Crystal & Space group & Theory & Result \\
\hline
Al$_{2}$Ag$_{10}$Sr & Fmmm, #69 & DFT-r2SCAN & colour CIELAB (L*) 91; colour CIELAB (a*) 0.00; colour CIELAB (b*) 3; colour CIELAB (C*) 3 \\
Tl2ThBr4Cl2 & C2/m & r2SCAN shifted to the HSE06 gap+SOC & refractive index at long wavelengths 2.01; electronic permittivity 4.04; refractive index at 589 nm 2.08; birefringence at long wavelengths 0.048; birefringence at 589 nm 0.053; Abbe number 20 \\
RbNpVO6 & C2 & DFT-r2SCAN & net moment 0.11 μB/atom \\
TiRbP$_{2}$O$_{7}$ & P2$_{1}$/c, #14 & r2SCAN+U & elastic constant (C44) 25.4 GPa; elastic constant (C55) 31.6 GPa; elastic constant (C66) 62.4 GPa; elastic constant (C15) 2.1 GPa; elastic constant (C25) 6.1 GPa; elastic constant (C35) -0.7 GPa \\
Sr8Bi5Te & I-4 & r2SCAN+rVV10 & shear modulus 18.6 GPa; Young's modulus 47.2 GPa; Poisson ratio 0.26; density 6.08 g/cm³; hydrostatic bulk modulus 33.4 GPa; universal anisotropy index 0.46 \\
SnAg$_{14}$Mg & P4/mmm, #123 & DFT-r2SCAN & elastic constant (C11) 143 GPa; elastic constant (C12) 60.3 GPa; elastic constant (C13) 85.9 GPa; elastic constant (C33) 116 GPa; elastic constant (C44) 43.3 GPa; elastic constant (C66) 13.6 GPa \\
CsMgSbTe3 & Cmc21 & r2SCAN+rVV10 & mean Bader charge (Cs) 0.78 e; mean Bader charge (Mg) 1.59 e; mean Bader charge (Sb) 0.66 e; mean Bader charge (Te) -1.01 e \\
Cs2CuHgF6 & I4/mmm & r2SCAN+U & magnetisation 0.066 T \\
Gd$_{2}$OSe$_{2}$ & Pnma, #62 & DFT-r2SCAN & bulk modulus 71 GPa \\
AlGaMgTe$_{4}$ & I$\bar{4}$, #82 & r2SCAN+rVV10 shifted to the HSE06 gap & theoretical onset above band gap 0.44 eV; onset of direct absorption at 10 per μm 2.82 eV; direct absorption at 589 nm 0.00 per μm; efficiency of an ideal solar cell 0.5 μm thick by direct absorption 8.7 % \\
DyPm$_{2}$K$_{3}$Se$_{6}$ & C2/m, #12 & r2SCAN+rVV10 shifted to the HSE06 gap & refractive index at 589 nm (perpendicular to the ab plane) 2.32; refractive index at 589 nm (along b) 2.51; refractive index at 589 nm (along a) 2.51 \\
In$_{2}$LiAsSe$_{2}$ & I$\bar{4}$m2, #119 & r2SCAN+rVV10 & energy of formation -0.80 eV/atom \\